{"compound": "trigonal HfMnSb2(10-10) surface", "space_group": "P-3m1, no. 164", "system": "3.4 Å thick layer", "method": "DFT-PBEsol", "average nearest-neighbor distance ⟨d_NN⟩ [angstrom]": 2.710, "film thickness t from the outermost nuclear positions [angstrom]": 2.176, "shortest interatomic distance [angstrom]": 2.663}
{"compound": "chalcopyrite AgInSe2", "space_group": "I-42d", "system": "(110) surface, 6.4 Å film", "method": "DFT (r2SCAN)", "average nearest-neighbor distance ⟨d_NN⟩ [angstrom]": 2.558, "film thickness t from the outermost nuclear positions [angstrom]": 5.036, "shortest interatomic distance [angstrom]": 2.507}
{"compound": "alpha-cristobalite GeO2(101) surface", "system": "8.2 Å thick layer", "method": "hybrid DFT (HSE06)", "average nearest-neighbor distance ⟨d_NN⟩ [angstrom]": 1.750, "film thickness t from the outermost nuclear positions [angstrom]": 5.596, "shortest interatomic distance [angstrom]": 1.724}
{"compound": "cubic CdO(110) surface", "space_group": "Pm-3n, no. 223", "system": "8.8 Å thick layer", "method": "hybrid DFT (HSE06)", "average nearest-neighbor distance ⟨d_NN⟩ [angstrom]": 2.124, "film thickness t from the outermost nuclear positions [angstrom]": 6.561, "shortest interatomic distance [angstrom]": 2.022}